First-principles data

Within r2SCAN+rVV10, rhombohedral TlLa<sub>7</sub>Cl<sub>12</sub> (R-3) is found to have an avg. Bader charge (Tl) of -1.92 e, an avg. Bader charge (La) of 1.62 e and an avg. Bader charge (Cl) of -0.78 e. monoclinic Ti<sub>3</sub>Cr<sub>3</sub>Si<sub>5</sub> (C2/m) was studied in r2SCAN, where its magnetic moment per atom equals 0.00 Bohr magnetons per atom. Within r2SCAN, Ba2MgZn4Ga3 (P-4m2) is found to have a minimum Zn–Ga interatomic distance of 2.64 Å, a minimum Mg–Zn interatomic distance of 2.72 Å and a minimum Ba–Ga interatomic distance of 3.45 Å. Within r2SCAN, Zn3P2S8 (P-3m1) is found to have an ab-plane effective electron mass of 0.82 m0 and an effective electron mass in the c direction of 2.2 m0. MgNi4Zn3 (P4/mmm) was studied in r2SCAN, where its mean atomic volume equals 12.0 Å3/atom. cubic Sc<sub>4</sub>NiAl (F-43m) was studied in r2SCAN, where its unscreened plasma frequency equals 1.02 eV, its root-mean-square Fermi velocity equals 0.99 ×10⁵ m/s, its ρλ equals 54.4 ×10⁻¹⁶ Ω m² and its transport spin polarisation equals 0.0 %. Within r2SCAN, hexagonal Zr<sub>3</sub>Ta<sub>2</sub>Ge<sub>3</sub> (P6<sub>3</sub>/mcm) is found to have a real dielectric function ε<sub>1</sub>(633 nm) of 3.8 and an optical dielectric constant (imaginary part, 633 nm) of 24. rhombohedral NaTaBr<sub>6</sub> (R-3) was studied in r2SCAN+rVV10, where its number of 5d electrons per tantalum atom in filled states equals 3.4, its number of 4p electrons per bromine atom in filled states equals 5.3 and its occupied Br 4p band centre relative to the VBM equals -1.61 eV. tetragonal Hf<sub>2</sub>MoSb (P4/mmm) was studied in r2SCAN, where its avg. Bader charge (Hf) equals 1.09 e, its avg. Bader charge (Mo) equals -0.94 e and its avg. Bader charge (Sb) equals -1.24 e. Within r2SCAN, MoMn2GeN (P4/mmm) is found to have a calculated energy gap of 0.00 eV. Within r2SCAN+U, rhombohedral Sr<sub>6</sub>YCr(BO<sub>3</sub>)<sub>6</sub> (R-3) is found to have a number of 2p electrons per oxygen atom in filled states of 5.1 and an occupied O 2p band centre relative to the VBM of -2.83 eV. Within r2SCAN+rVV10, Ga4GeSb2Te (I-42m) is found to have an unsigned quadrupole coupling constant (QCC) of Ge of 5.42 MHz, a frequency of the uppermost Ge NQR line of 0.903 MHz, an electric field gradient (EFG) V<sub>zz</sub> at antimony nuclei of 1.35 ×10²¹ V/m², a η of the EFG at Sb of 0.00, an unsigned quadrupole coupling constant (QCC) of Sb of 17.7 MHz and a frequency of the uppermost Sb NQR line of 5.32 MHz.